Formula & Symmetry & System & Theory & Remark & Result \\
\hline
CHC adlayer on the Mo/N-terminated β-Mo$_2$N(001) surface & - & A = 1.08 nm² & r2SCAN+rVV10//rev-vdW-DF2 & not checked against measurements; the surface itself rearranges; the program warned about an electronic state & E$_f$ per adsorbate at 11.1 nm⁻² (average, referenced to CH$_4$(g) and H$_2$(g)) 3.63 eV; E$_f$ per adsorbate at 12.0 nm⁻² (average, referenced to CH$_4$(g) and H$_2$(g)) 3.73 eV \\
cubic cobalt disilicide (CoSi$_2$) & Fm$\bar{3}$m, No. 225 & free-standing (111) slab, 0.92 nm thick,, 9 atomic layers thick, Si surface and Co subsurface layers 0.77 Å apart on each side before relaxation, [10$\bar{1}$] transport at 300 K, resolved by projection onto atom-centered spheres & DFT-r2SCAN & - & fraction of the ballistic conductance carried by layer 1 from the top (Si) 5.1 %; fraction of the ballistic conductance carried by layer 2 from the top (Co) 27.7 %; fraction of the ballistic conductance carried by layer 3 from the top (Si) 3.3 %; fraction of the ballistic conductance carried by layer 4 from the top (Si) 3.2 %; fraction of the ballistic conductance carried by layer 5 from the top (Co) 21.3 % \\
freestanding HfO$_2$ membrane with ($\bar{1}$11) faces and 2 cation layers, derived from the monoclinic P21/c polymorph & - & 4 H$_2$O adsorbed on each surface per 44 Å² cell & r2SCAN+rVV10 & not checked against measurements & E − E$_{ref}$ (ref.: bulk monoclinic P21/c with isolated H$_2$O at 0 K) -272.1 meV per cation \\
C$_2$H$_6$* dissociation to C$_2$H$_5$* + H* at the (0001) surface of ruthenium & - & - & harmonic transition-state theory on RPBE//rev-vdW-DF2 & - & log10 of the reverse rate constant in s⁻¹ at 300 °C, per site at unit coverages 7.1; reactive sticking coefficient at 300 °C (log10) -10.8 \\
reduced-density amorphous InGaZnO$_4$ (ρ = 5.53 g cm⁻³) & - & Ga atom (bonded to 4 O; to 5 O without the defect; 3.11 Å from the defect) at interstitial H (charge -1; as a hydroxyl; nearest metals Ga at 2.4 Å, Zn at 2.5 Å, Zn at 2.5 Å, Zn at 2.9 Å and Ga at 3.1 Å) & DFT-r2SCAN & such values missed their lab check; a learned potential made the glass; it may ionize in a larger cell; metals trap two of the electrons, and in HSE06 such forms are almost never as stable as charge +1; includes a lasting rearrangement of the glass & gallium-71 quadrupolar coupling C_Q 12.8 MHz; η (EFG) 0.43 \\
the gas-phase ion-pair formation e⁻ + Mn(O2CH)2 → Mn(O2CH)⁺ + O2CH⁻ + e⁻ & - & - & r2SCAN-D4//ωB97X-D3(BJ) & not checked against measurements & thermodynamic threshold (T = 0 K) 8.78 eV \\
amorphous InGaZnO_x (In/Ga/Zn molar ratio 2/1/2) & - & Zn atom (with a share of the trapped electrons; neighbours O at 1.98 and 2.07 Å; nearest metal Zn at 2.41 Å; 2.55 Å from the defect) at an O vacancy holding one H (charge -1; as H on metal; the missing O was bonded to 2 In and 2 Zn; nearest metals In at 2.2 Å, In at 2.2 Å, Zn at 2.5 Å, Zn at 2.9 Å and Zn at 3.0 Å) & LAK ΔSCF on r2SCAN geometries & not checked against measurements; a learned potential made the glass; it may ionize in a larger cell; metals trap two of the electrons, and in HSE06 such forms are almost never as stable as charge +1; includes a lasting rearrangement of the glass; without the cell's charged background, about 0.2 eV higher per unit of positive charge & Zn 2p core-level binding energy shift relative to the Zn average in the defect-free film 0.18 eV \\
Nb-N scission by HF2⁻ at an oxidized Nb nitride surface (aqueous, cluster model NbO(OH)2-NHNbO(OH)2) & - & 3 further explicit waters, etchant at 1 mol/L, a path on which the metal first binds the new group & PBE0-D3(BJ)/SMD//B3LYP-D4 & this method missed its lab check; the metal has fewer neighbors than in many solids, so may react far more easily than its film; the metal may hold too few waters; ωB97M-V's barriers on metals are below measured ones; forms with a further bridge, which can be much lower, were left out & ΔG‡(25 °C, largest rise from reactants or any earlier minimum) 22.1 kJ/mol; log₁₀(k$_{TST}$/s⁻¹) per bond (25 °C, [etchant] = 1 M) 8.9 \\